{"formula": "Ba4CrSn3O12", "sg": "Im-3m", "xc": "HSE06", "maximum absolute local magnetic moment on Cr (atomic-sphere integration) [Bohr magnetons]": 1.76}
{"formula": "monoclinic ZrY2Cs3Te6", "sg": "C2/m, monoclinic", "xc": "HSE06", "maximum absolute local magnetic moment on Zr (atomic-sphere integration) [Bohr magnetons]": 0.60}